DFT results

amorphous Al2O3 with 7.2 OH per nm², reaction C3H7Cl2Si* + H* → C3H8 + Cl2Si* at a full inhibitor layer of trichloro(propyl)silane (bound by Si(nPr)Cl3 + H* → SiC3H7Cl2* + HCl; 2.7 per nm²), 1.11 nm² cell | transition-state theory on rev-vdW-DF2//r2SCAN+rVV10 (remark: r2SCAN+rVV10 missed its lab check on layers' densities and losses; a lower path may exist; one patch of a glass that a learned potential made; the saddle may be that of another motion; the slab has a lower form; with estimated vibrations) | log10 of the first-order rate constant of the forward reaction in s⁻¹ at 250 °C: -8.8